At the HISS level, a N_3≡Zn configuration, Zn substituting for the dangling-bond Ga, near the interface of Si3N4 on the polar Al0.25Ga0.75N faces (within Al0.25Ga0.75N at 0.6 Å from interface 1, formed by Si3N4 and the metal-polar (0001) surface of Al0.25Ga0.75N) (remark: one site in one model; shallow levels aren't counted) shows a stable charge from the valence band maximum to the conduction band minimum of Al0.25Ga0.75N of 0.00 e.